- Ba$_{2}$LaTi$_{2}$O$_{7}$ (space group I4/mmm), point defect V$_\text{O}^{0}$ (site 3 of 3), 24-atom cell: r2SCAN density of states within about 0.4 eV of the Fermi level 0.373 states/eV per atom
- Co$_{3}$Ni$_{4}$Al$_{7}$ (space group Pm), point defect Co$_\text{Ni}^{0}$ (site 1 of 4), 28-atom cell: r2SCAN+rVV10 (remark: doubtful: the cells may be in different spin or electronic states, so their differences needn't come from the stated change) density of states within about 0.4 eV of the Fermi level 0.350 states/eV per atom
- FeN$_{2}$ (space group Pnnm), point defect Zn$_\text{Fe}$, 1 in 8: r2SCAN density of states within about 0.4 eV of the Fermi level 0.553 states/eV per atom
- PtPdNi$_{3}$ (space group C2/m), point defect Pt$_\text{Ni}^{0}$ (next to 5 Ni, 5 Pd and 1 Pt), 30-atom cell: r2SCAN density of states within about 0.4 eV of the Fermi level 0.986 states/eV per atom, spin polarisation near the Fermi level -62.26 %, net spin moment of the cell 18.16 μB, largest spin moment on one atom 0.990 μB
- TaWS3Se, Cl substituting for S (site 1 of 3) in a sheet, 1 in 18: HSE06 density of states within about 0.4 eV of the Fermi level 0.245 states/eV per atom
- Co2Ni3PtSi6 (space group Pm): BEEF-vdW density of states within about 0.4 eV of the Fermi level 0.291 states/eV per atom, energy of mixing from CoNi2Si3 and CoPt2Si3 in the P21/m structure 11.39 meV/atom
- Be$_{12}$Pd (space group I4/mmm), point defect V$_\text{Pd}^{0}$, 52-atom cell: mTASK density of states within about 0.4 eV of the Fermi level 0.148 states/eV per atom
- Bi2Te3-type In2Te3 (space group R-3m), Nb substituting for In, 1 in 14: LDA density of states within about 0.4 eV of the Fermi level 0.355 states/eV per atom
- MgIrNiGa (space group F-43m), Pd substituting for Ni, 1 in 8: HSE12 density of states within about 0.4 eV of the Fermi level 0.292 states/eV per atom
- Sc$_{4}$AgAl$_{3}$ (space group Pmmm), point defect Zr$_\text{Sc}$ (next to 8 Al), 1 in 16: r2SCAN density of states within about 0.4 eV of the Fermi level 0.654 states/eV per atom
- Ir$_{2}$CuO$_{6}$ (space group P4$_{2}$/mnm), point defect S$_\text{O}$ (site 1 of 2), 1 in 24: HSE06 (remark: doubtful: the cells may differ in a second way, such as a distortion that only some of them made, so their differences needn't come from the stated change) density of states within about 0.4 eV of the Fermi level 0.293 states/eV per atom
- SrAgSi (space group I-4m2), Zn substituting for Ag, 1 in 10: r2SCAN+SOC density of states within about 0.4 eV of the Fermi level 0.503 states/eV per atom